Computed values

## ScRh₄ZnAl₂ in P4/mmm, #123
r2SCAN meta-GGA results
formation enthalpy: -1.0 eV/atom

## BaBe2SnCl8 in R-3
r2SCAN+rVV10 results
formation enthalpy: -1.9 eV/atom